Simulation summary

Within PBE+D3(BJ), a two-dimensional crystal of Sb2Te3 (biaxially strained in plane by +3%) is found to have a total energy per atom referenced to zero strain of 12.95 meV/atom and a mean in-plane 2D stress (positive = tensile) of 2.128 N/m.
CdZn2SSe2 in Cm (+0.5% uniaxial strain along [100]) was studied in Stillinger-Weber (force field), where its total energy per atom referenced to zero strain equals 0.174 meV/atom and its σ (uniaxial, tension positive) equals 0.481 GPa.